DFT results

wurtzite zinc(II) oxide (space group P63mc), Ga_Zn–Ag_Zn center, charge +1, spin 1/2, about C1 symmetry, nucleus: Zn with 4 O at 1.96 to 1.99 Å, 3.08 Å from the atom with the most spin | DD-PBE0 on HSE06 geometries (remark: the isotropic part lacks core polarization) | ⁶⁷Zn Fermi contact parameter a: -5.68 MHz | ⁶⁷Zn anisotropic hyperfine constant b (A∥ = a + 2b): 0.79 MHz
F-terminated α-cristobalite SiO2(101) (4.9 F/nm²), C atom (in C2H6N; bonded to 3 H and N; one of 2 alike) of reacted Zr(NMe2)4 (split into C6H18FN3Zr (with F from the slab, on O and Si) and C2H6N (on Si)), surface coverage 0.61 nm⁻² | r2SCAN on r2SCAN+rVV10 geometries (remark: other products may be lower) | ground-state QTAIM charge of C: 0.34 e | Bader charge on C in the core-hole state, including the charge of the hole: -0.78 e | adsorbate Bader electron gain in the core-hole state (overstates charge transfer): 0.10 | difference between the highest and lowest initial-state C 1s shifts of like atoms: 0.27 eV
amorphous gallium zinc oxide with an atomic Ga:Zn ratio of 1:2, O atom (bonded to 1 Ga and 2 Zn; 3.88 Å from the defect) at interstitial H (charge -1; as a hydroxyl; nearest metals Zn at 2.4 Å, Zn at 2.4 Å, Ga at 2.5 Å, Zn at 2.9 Å and Zn at 3.1 Å) | LAK on r2SCAN geometries (remark: such values missed their lab check; a learned potential made the glass; metals trap two of the electrons, and in HSE06 such forms are almost never as stable as charge +1; includes a lasting rearrangement of the glass) | ¹⁷O quadrupole coupling C_Q (eQV_zz/h): 3.78 MHz
Si(100)-(2×1) with two Cl atoms per dimer, one at each end, surface Cl atom (bonded to Si of the adsorbate; 1.7 Å above the adsorbate-free surface's top heavy atom) beside reacted SiF2 (turned into ClF2Si (with Cl from the slab, on Si)), surface coverage 0.85 nm⁻² | r2SCAN on r2SCAN+rVV10 geometries (remark: other products may be lower) | ground-state QTAIM charge of Cl: -0.73 e | Bader charge on Cl in the core-hole state, including the charge of the hole: 0.04 e
monoclinic hafnium dioxide (space group P21/c), Nb_Hf–In_Hf center, charge-state-specific ground-state geometry | DFT (r2SCAN) (remark: its two charges lie on unlike sites or axes; not checked against measurements) | trap level E_t − E_v (1−/0): 3.38 eV | linear pressure coefficient of ε(0/-1) − E_VBM: 21 meV/GPa | shift per unit pressure of the (0/-1) trap depth measured from the conduction band edge, E_C − E_T: -16 meV/GPa
silicon dangling bond with two O back-bonds and one Si back-bond near the SiO2/Si(110) interface, 1.4 Å into the amorphous SiO2 from interface 1, total charge 0, reaction: Si• + NH3 → Si-NH2 + H | RPBE (remark: one path at one site in one model; the bonds that change differ from those named; the released atom ends up bonded, not free; only one step of a longer route, starting from an intermediate; not checked against measurements) | reverse barrier: 0.44 eV
dissociation of adsorbed H2 into 2 adsorbed H on Al/Ni-terminated NiAl(110) precovered with I at 7.5 atoms/nm², cell cross-section 0.94 nm^2 | harmonic transition-state theory on r2SCAN+rVV10//rev-vdW-DF2 (remark: the same calculation in rev-vdW-DF2 missed its lab check on clean surfaces' barriers; getting through the layer probably has a higher barrier) | log10 of the rate constant of the forward reaction in s⁻¹ at 200 °C: 5.6 | log10 of the rate constant of the forward reaction in s⁻¹ at 300 °C: 6.4 | log10 of the rate constant of the forward reaction in s⁻¹ at 400 °C: 6.9 | log10 of the reverse rate constant in s⁻¹ at 300 °C, per site at unit coverages: 8.5 | decadic logarithm of the reactive sticking coefficient at 300 °C in the absence of blocking by the layer: -5.5
isolated graphene monolayer, one impact of a neutral 15 eV Ar atom, impact along the surface normal, aimed at 0.1 Å from the centre of the broadest gap between the top-lying atoms, b = 1.32 Å and b = 1.36 Å relative to two top C atoms, slab at 0 K | r2SCAN molecular dynamics (remark: one trajectory, not a mean) | end-of-run kinetic energy of the non-escaping atoms at t = 142 fs: 7.78 eV | potential-energy increase ΔE_p in the final frame, at 142 fs: 5.12 eV | dissipated energy E_diss from damping that mimics the surrounding solid (end of run, 142 fs): 0.64 eV